Simulation summary

non-crystalline SiO2 having 1.4 free OH groups per nm² of surface, one impact of a neutral 50 eV Ar atom, incident at 55° from the normal, on a line that passes 1.36 Å from O 3.6 Å below the top and 1.60 Å from O 4.2 Å below the top, slab at 0 K, at the moment of the greatest force on the projectile; r2SCAN+rVV10 on r2SCAN geometries (remark: not checked against measurements; one trajectory, not a mean; a learned potential made the glass); relative potential energy (reference: substrate at rest, projectile far from the surface) 20.45 eV
adsorbate-free InAs(110), etch step *InBr + Br2(g) → *InBr-Br + Br (on 1 As), where Br is shared with In (Br2 splitting its Br-Br bond; once the site has reacted with 1 Br2), 1.57 nm² cell; ωB97M-V//r2SCAN+rVV10 (remark: not checked against measurements; a barrierless path may exist; a higher saddle may lie on the way; a lower path may exist; other bonds change too; the product isn't quite the equation's; the saddle covers only a later part of the step; the saddle covers only part of the step); reverse activation energy 0.00 eV
a single Mo adatom on Au(111) under 3% of biaxial compression; r2SCAN+rVV10 (remark: this method missed its lab check on metal adatoms; the adatom is metastable, as it's lower once it enters or rearranges the surface); atomic adsorption energy with respect to the isolated atom (negative means binding) -2.576 eV
Tm-doped monoclinic HfO2 (P21/c) with Tm on 6.25% of cation sites and charge-compensating vacancies on 1.56% of O sites, stress-free, one quasi-random Hf30Tm2O63 cell; r2SCAN+rVV10; ⟨Z*⟩ of Tm 3.83 e; ⟨Z*⟩ of Hf 5.11 e; ⟨Z*⟩ of O -2.55 e
zinc-blende GaAs in F-43m, W on Ga's site, charge +1, spin 1, about Td symmetry, nucleus: Ga with 4 As at 2.45 to 2.49 Å, 4.04 Å from the atom with the most spin, mean of 12 alike; DD-PBE0 on HSE06 geometries (remark: the isotropic part lacks core polarization); Fermi contact term for ⁶⁹Ga 57.6 MHz; ⁶⁹Ga anisotropic hyperfine parameter b (A∥ = a + 2b) 3.15 MHz
reaction SiCl* → Cl* + Si* on Ru/Si-terminated CsCl-type RuSi(110) precovered with 14.4 Si per nm², 0.97 nm² cell; optB88-vdW//rev-vdW-DF2 (remark: not checked against measurements; the surface itself rearranges; an adsorbed state may be short-lived); ΔrE for separately adsorbed species -0.04 eV
P vacancy near the Al2O3/In-terminated InP(001) interface, 4.9 Å into the InP from interface 2, the lower cation-terminated (001) face of InP against Al2O3, at a site bonded to 4 In, Fermi level at the VBM of InP, against black P; DFT-r2SCAN (remark: one site in one model; not checked against measurements); formation energy (q = +3) 2.05 eV; formation energy (q = +2) 2.38 eV; formation energy (q = +1) 2.06 eV; formation energy (q = 0) 2.87 eV; formation energy (q = -1) 3.54 eV
gaseous ZnEt(SH), name: ethyl(sulfanyl)zinc; binary-encounter-Bethe (BEB) theory on G0W0 levels//ωB97X-D3(BJ) (remark: this method missed its lab check); peak total electron-impact ionisation cross-section 13.4 Å²
wet-etch step in which aqueous OH⁻ breaks the Ge-Si bond of the SiGe cluster model Ge(SiH3)2F-SiH3, 3 further explicit waters, etchant at 1 mol/L, associative path; ωB97M-V/SMD//B3LYP-D4 (remark: this method missed its lab check; ωB97M-V's barriers for Ge and SiGe are far above those from measured etch rates); Δ‡G at 25 °C (greatest increase from the reactants or any preceding local minimum) 105.7 kJ/mol; base-10 logarithm of the per-bond Eyring rate in s⁻¹ at 25 °C and an etchant concentration of 1 mol L⁻¹ -5.7; log_10 of the per-bond second-order Eyring rate constant (M⁻¹ s⁻¹) at 25 °C in the dilute limit -2.6
amorphous indium zinc oxide with an atomic In:Zn ratio of 5:1, O atom (bonded to 3 In and 1 Zn; 3.28 Å from the defect) at interstitial H (charge +1; as a hydroxyl; nearest metals Zn at 2.3 Å, Zn at 2.3 Å, In at 2.5 Å, In at 2.6 Å and In at 2.7 Å); DFT-r2SCAN (remark: not checked against measurements; a learned potential made the glass; without the cell's charged background, about 0.2 eV higher per unit of positive charge; with the core hole its sign may differ); O 1s binding energy shift without final-state effects, relative to the O average in the defect-free film 0.38 eV; initial-state ΔBE(O 1s) vs. the same atom without the defect 0.10 eV
amorphous In-Ga-Zn oxide (In:Ga:Zn = 1:1:2), O atom (neighbours Zn at 1.87 Å (which has 3 O), Zn at 1.94 Å (4 O), Zn at 1.94 Å (5 O); 3.26 Å from the defect) at an O vacancy holding one H (charge -1; as H on metal; the missing O was bonded to 2 In and 2 Zn; nearest metals Zn at 1.7 Å, Zn at 2.0 Å, In at 2.1 Å, In at 2.1 Å and In at 3.1 Å); HSE06 on r2SCAN geometries (remark: such values missed their lab check; a learned potential made the glass; it may ionize in a larger cell; metals trap two of the electrons, and in HSE06 such forms are almost never as stable as charge +1); ¹⁷O QCC (C_Q) 4.15 MHz; EFG asymmetry parameter η 0.26
ordered AlSb0.75As0.25 in P-43m, gold on the aluminum site, an ordered alloy; r2SCAN+rVV10 (remark: this charge state isn't settled); Q_Bader(Au), q = 0 -0.43 e